## low-density a-InGaZnO4 (ρ = 5.24 g/cm³), Zn atom (bonded to 4 O; 2.60 Å from the defect) at interstitial H (charge +1; as a hydroxyl; nearest metals Zn at 2.6 Å, Zn at 2.6 Å, In at 2.8 Å, In at 2.9 Å and Ga at 3.2 Å)
r2SCAN results
remark: not checked against measurements; a learned potential made the glass; without the cell's charged background, about 0.2 eV higher per unit of positive charge; with the core hole its sign may differ
initial-state chemical shift of the Zn 1s binding energy from its mean in the defect-free film: -0.40 eV
initial-state contribution to the Zn 1s binding energy shift, referenced to the same atom with no defect present: -0.41 eV

## a-In–Ga–Zn–O with cation ratio In:Ga:Zn = 5:1:6, Zn atom (bonded to 3 O; to 4 O without the defect; 1.83 Å from the defect) at an O vacancy (charge 0; the missing O was bonded to 2 In and 2 Zn; nearest metals In at 1.6 Å, Zn at 1.8 Å, Zn at 2.1 Å, In at 2.3 Å and Ga at 3.7 Å)
r2SCAN results
remark: not checked against measurements; a learned potential made the glass; with the core hole its sign may differ
initial-state chemical shift of the Zn 1s binding energy from its mean in the defect-free film: 1.00 eV
initial-state contribution to the Zn 1s binding energy shift, referenced to the same atom with no defect present: 1.13 eV

## a-In–Ga–Zn–O with cation ratio In:Ga:Zn = 1:2:1, Zn atom (bonded to 4 O; 3.26 Å from the defect) at an O vacancy holding one H (charge +1; as H on metal; the missing O was bonded to 2 In and 1 Ga; nearest metals In at 2.0 Å, In at 2.1 Å, Ga at 3.0 Å, In at 3.3 Å and Zn at 3.3 Å)
r2SCAN results
remark: not checked against measurements; a learned potential made the glass; without the cell's charged background, about 0.2 eV higher per unit of positive charge; with the core hole its sign may differ
initial-state chemical shift of the Zn 1s binding energy from its mean in the defect-free film: -0.21 eV
initial-state contribution to the Zn 1s binding energy shift, referenced to the same atom with no defect present: 0.00 eV

## amorphous ternary oxide containing gallium and zinc in a mole ratio of 1 to 1, Zn atom (bonded to 5 O; 3.09 Å from the defect) at an O vacancy holding one H (charge +1; as H on metal; the missing O was bonded to 3 Ga; nearest metals Ga at 1.7 Å, Ga at 2.0 Å, Ga at 2.7 Å, Zn at 3.2 Å and Zn at 3.2 Å)
r2SCAN results
remark: not checked against measurements; a learned potential made the glass; without the cell's charged background, about 0.2 eV higher per unit of positive charge; with the core hole its sign may differ
initial-state chemical shift of the Zn 1s binding energy from its mean in the defect-free film: -0.22 eV
initial-state contribution to the Zn 1s binding energy shift, referenced to the same atom with no defect present: 0.05 eV

## amorphous ternary oxide containing gallium and zinc in a mole ratio of 1 to 5, Zn atom (bonded to 3 O; 2.81 Å from the defect) at an O vacancy (charge 0; the missing O was bonded to 1 Ga and 2 Zn; nearest metals Ga at 1.6 Å, Zn at 1.7 Å, Zn at 2.4 Å, Zn at 2.8 Å and Zn at 2.8 Å)
r2SCAN results
remark: not checked against measurements; a learned potential made the glass; with the core hole its sign may differ
initial-state chemical shift of the Zn 1s binding energy from its mean in the defect-free film: 1.34 eV
initial-state contribution to the Zn 1s binding energy shift, referenced to the same atom with no defect present: 0.09 eV

## amorphous In-Ga-Zn oxide (In:Ga:Zn = 4:1:1), Zn atom (bonded to 4 O; 2.19 Å from the defect) at interstitial H (charge -1; as a hydroxyl; nearest metals Zn at 2.2 Å, In at 2.4 Å, In at 2.6 Å, Ga at 2.7 Å and Zn at 3.2 Å)
r2SCAN results
remark: not checked against measurements; a learned potential made the glass; the structure isn't a minimum in HSE06; metals trap two of the electrons, and in HSE06 such forms are almost never as stable as charge +1; includes a lasting rearrangement of the glass; without the cell's charged background, about 0.2 eV higher per unit of positive charge; with the core hole its sign may differ
initial-state chemical shift of the Zn 1s binding energy from its mean in the defect-free film: -0.08 eV
initial-state contribution to the Zn 1s binding energy shift, referenced to the same atom with no defect present: 0.18 eV

## amorphous ternary oxide containing gallium and zinc in a mole ratio of 1 to 2, Zn atom (bonded to 3 O and 1 H; to 4 O without the defect; 1.75 Å from the defect) at an O vacancy holding one H (charge +1; as H on metal; the missing O was bonded to 4 Zn; nearest metals Zn at 1.8 Å, Zn at 2.0 Å, Zn at 2.5 Å, Zn at 3.0 Å and Ga at 3.0 Å)
r2SCAN results
remark: not checked against measurements; a learned potential made the glass; without the cell's charged background, about 0.2 eV higher per unit of positive charge; with the core hole its sign may differ
initial-state chemical shift of the Zn 1s binding energy from its mean in the defect-free film: 0.38 eV
initial-state contribution to the Zn 1s binding energy shift, referenced to the same atom with no defect present: 0.48 eV

## a-In–Ga–Zn–O with cation ratio In:Ga:Zn = 1:3:6, Zn atom (bonded to 4 O; 3.87 Å from the defect) at an O vacancy holding two H (charge 0; as two H on metals; the missing O was bonded to 1 Ga and 3 Zn; nearest metals Ga at 1.9 Å, Zn at 2.0 Å, Zn at 2.0 Å, Zn at 2.3 Å and Ga at 3.4 Å)
r2SCAN results
remark: not checked against measurements; a learned potential made the glass; with the core hole its sign may differ
initial-state chemical shift of the Zn 1s binding energy from its mean in the defect-free film: 0.47 eV
initial-state contribution to the Zn 1s binding energy shift, referenced to the same atom with no defect present: -0.10 eV

## amorphous ternary oxide containing indium and zinc in a mole ratio of 1 to 5, Zn atom (bonded to 4 O; 2.93 Å from the defect) at an O vacancy holding two H (charge 0; as two H on metals; the missing O was bonded to 1 In and 3 Zn; nearest metals Zn at 2.0 Å, Zn at 2.1 Å, In at 2.4 Å, Zn at 2.6 Å and Zn at 2.6 Å)
r2SCAN results
remark: not checked against measurements; a learned potential made the glass; with the core hole its sign may differ
initial-state chemical shift of the Zn 1s binding energy from its mean in the defect-free film: 0.28 eV
initial-state contribution to the Zn 1s binding energy shift, referenced to the same atom with no defect present: -0.01 eV

## a-In–Ga–Zn–O with cation ratio In:Ga:Zn = 5:1:3, Zn atom (bonded to 5 O; to 4 O without the defect; 3.30 Å from the defect) at interstitial H (charge -1; as a hydroxyl; nearest metals Zn at 2.7 Å, In at 2.8 Å, In at 2.8 Å, In at 2.8 Å and Zn at 2.9 Å)
r2SCAN results
remark: not checked against measurements; a learned potential made the glass; it may ionize in a larger cell; metals trap two of the electrons, and in HSE06 such forms are almost never as stable as charge +1; includes a lasting rearrangement of the glass; without the cell's charged background, about 0.2 eV higher per unit of positive charge; with the core hole its sign may differ
initial-state chemical shift of the Zn 1s binding energy from its mean in the defect-free film: -0.56 eV
initial-state contribution to the Zn 1s binding energy shift, referenced to the same atom with no defect present: -0.31 eV

## amorphous In-Ga-Zn oxide (In:Ga:Zn = 2:1:2), Zn atom (neighbours O at 1.92, 1.95, 1.99 and 2.04 Å; nearest metal Zn at 2.92 Å), defect-free, quenched sample 2
r2SCAN results
remark: not checked against measurements; a learned potential made the glass
initial-state chemical shift of the Zn 1s binding energy from its mean in the defect-free film: -0.09 eV

## a-In–Ga–Zn–O with cation ratio In:Ga:Zn = 1:1:2, Zn atom (bonded to 3 O; to 4 O without the defect; 2.53 Å from the defect) at an O vacancy (charge +2; the missing O was bonded to 1 In and 3 Zn; nearest metals In at 2.1 Å, Zn at 2.3 Å, Zn at 2.5 Å, Zn at 2.8 Å and Ga at 3.4 Å)
r2SCAN results
remark: not checked against measurements; a learned potential made the glass; without the cell's charged background, about 0.2 eV higher per unit of positive charge; with the core hole its sign may differ
initial-state chemical shift of the Zn 1s binding energy from its mean in the defect-free film: 0.68 eV
initial-state contribution to the Zn 1s binding energy shift, referenced to the same atom with no defect present: 0.58 eV

## a-In–Ga–Zn–O with cation ratio In:Ga:Zn = 3:1:2, Zn atom (bonded to 4 O; 3.21 Å from the defect) at an O vacancy (charge +2; the missing O was bonded to 3 In and 1 Ga; nearest metals Ga at 2.2 Å, In at 2.3 Å, In at 2.4 Å, In at 2.5 Å and Zn at 3.2 Å)
r2SCAN results
remark: not checked against measurements; a learned potential made the glass; without the cell's charged background, about 0.2 eV higher per unit of positive charge; with the core hole its sign may differ
initial-state chemical shift of the Zn 1s binding energy from its mean in the defect-free film: 0.14 eV
initial-state contribution to the Zn 1s binding energy shift, referenced to the same atom with no defect present: 0.12 eV

## a-In–Ga–Zn–O with cation ratio In:Ga:Zn = 4:2:3, Zn atom (bonded to 4 O; 2.30 Å from the defect) at interstitial H (charge -1; as H on metal; nearest metals In at 1.8 Å, Zn at 2.3 Å, In at 2.8 Å, Zn at 3.0 Å and Zn at 3.1 Å)
r2SCAN results
remark: not checked against measurements; a learned potential made the glass; usually not the lowest form at this charge; without the cell's charged background, about 0.2 eV higher per unit of positive charge; with the core hole its sign may differ
initial-state chemical shift of the Zn 1s binding energy from its mean in the defect-free film: -0.46 eV
initial-state contribution to the Zn 1s binding energy shift, referenced to the same atom with no defect present: 0.06 eV

## amorphous ternary oxide containing gallium and zinc in a mole ratio of 2 to 1, Zn atom (bonded to 4 O; 3.32 Å from the defect) at an O vacancy holding one H (charge -1; as H on metal; the missing O was bonded to 3 Ga; nearest metals Ga at 1.8 Å, Ga at 2.4 Å, Ga at 2.5 Å, Ga at 2.6 Å and Zn at 3.0 Å)
r2SCAN results
remark: not checked against measurements; a learned potential made the glass; metals trap two of the electrons, and in HSE06 such forms are almost never as stable as charge +1; without the cell's charged background, about 0.2 eV higher per unit of positive charge; with the core hole its sign may differ
initial-state chemical shift of the Zn 1s binding energy from its mean in the defect-free film: 0.28 eV
initial-state contribution to the Zn 1s binding energy shift, referenced to the same atom with no defect present: -0.18 eV

## amorphous ternary oxide containing indium and zinc in a mole ratio of 1 to 3, Zn atom (bonded to 3 O and 2 H; to 4 O without the defect; 1.70 Å from the defect) at an O vacancy holding two H (charge 0; as two H on metals; the missing O was bonded to 1 In and 3 Zn; nearest metals Zn at 1.9 Å, Zn at 2.1 Å, Zn at 2.2 Å, In at 2.3 Å and Zn at 3.0 Å)
r2SCAN results
remark: not checked against measurements; a learned potential made the glass; with the core hole its sign may differ
initial-state chemical shift of the Zn 1s binding energy from its mean in the defect-free film: 0.56 eV
initial-state contribution to the Zn 1s binding energy shift, referenced to the same atom with no defect present: 0.47 eV